DFT results

1. Cu2Al4AsPSe4 in C222: PBEsol (remark: doubtful: it relaxed to a cell whose proportions differ from the given one's by over 8%) volume 22 Å³/atom